- La5PtZn4 [P4/mmm], (101) face, 14.5 Å thick film: r²SCAN+SOC work function 3.08 eV
- SrCuSn2, (001)-oriented slab, ~9 Å thick: HSE work function 4.02 eV
- SrLaSi4 [I-4m2], (100) face, 8.7 Å thick film: HISS+SOC work function 3.32 eV
- Sn2GeSi [P-3m1], (10-10) face, 11.0 Å film with H-terminated surfaces: HSE work function 4.17 eV
- Zr3CoBi [P2_1/m], (100) face, 13.5 Å thick film: GGA-PBEsol work function 3.72 eV
- NiAu2Zn, (110) film, about 8 Å thick, with Ag for the outermost Au: HSE work function 4.37 eV
- Co3Ni2 [R-3m], (10-11) face, 6.3 Å thick film: GGA-PBEsol work function 4.76 eV
- Co3Zn [P4/mmm], (110) face, 8.9 Å thick film: HSE work function 4.14 eV
- MgSn5 [P-62m], (10-10) face, 14.8 Å thick film: rev-vdW-DF2 work function 4.14 eV
- Rh2Co [P-3m1], (10-10) face, 4.6 Å thick film: GGA-PBEsol work function 4.98 eV
- TaWMo2 [Imm2], (010) face, 9.0 Å thick film: GGA-PBEsol work function 4.68 eV
- NiCuAl3 [R3m], (11-20) surface, 4.2 Å film: HISS work function 4.43 eV
- WPd3 [I4/mmm], (100) surface, 3.8 Å film: r²SCAN work function 5.09 eV
- Y2IrNi [Amm2], (010) face, 7.7 Å thick film: DFT-LDA work function 3.47 eV
- MgRh5Zn4 [P4/mmm], (110) face, 6.4 Å thick film: GGA-PBEsol work function 4.79 eV
- AuZn4Ga [P4/mmm], (110) face, 7.3 Å thick film: HSE (remark: doubtful) work function 4.39 eV
- WIrCo2 [Cmcm], (010) surface, 8.9 Å film: r²SCAN work function 4.97 eV
- LaCoGe3 [I4mm], (100) surface, 4.3 Å film: HSE work function 4.18 eV
- ScTi4Ir5 [P4/mmm], (110) face, 8.3 Å thick film: r²SCAN+SOC work function 4.35 eV
- Au4In2Sb [R-3m], (0001) face, 13.2 Å thick film: DFT-LDA work function 4.44 eV
- FePd3Au [C2/c], (001) surface, 6.7 Å film: HSE work function 4.94 eV
- Cu3Au-type Ni3In, (311) face, 6.7 Å thick film: GGA-PBEsol work function 4.54 eV
- CaPtSi [P2_1/c], (010) face, 5.7 Å thick film: r²SCAN work function 3.54 eV
- La3Bi2Se [P-3m1], (10-10) face, 3.9 Å thick film: HSE (remark: doubtful) work function 2.84 eV